When a Ge atom (bonded to 3 Si at 2.38 to 2.42 Å and 1 Ge at 2.43 Å; 3.8 Å from the defect's centre; 0.7 Å into the Si0.5Ge0.5 from the interface) at a Ge vacancy (charge -1; spin moment 1 μB; 3.5 Å into the Si0.5Ge0.5 from the interface) in a stack of epi-Si₀.₅Ge₀.₅ on (001) Si with no strain relaxation is calculated with PBEsol ΔSCF on HSE06 geometries (remark: atoms' shifts narrowly missed their lab check; one small model of the interface; the mean of any spin-split line), the change in the same atom's Ge 2p binding energy on introducing the defect is -0.30 eV.